formula	symmetry	case	functional	remark	result
beta-HgS	-	gold incorporated on the mercury sublattice (Au(Hg)), substitution level 1/27	MS-PBEl	doubtful: it includes the strain energy of another functional's geometry	substitution energy 1.3 eV
Cd2Hg2Zn3Te7	Cm	Bi substituting for Te (site 2 of 7), 1 in 21	DFT-r2SCAN	doubtful: the moment doesn't fit the electron count, so bands are partly filled on this k-mesh	net spin moment of the cell 0.550 μB; largest spin moment on one atom 0.111 μB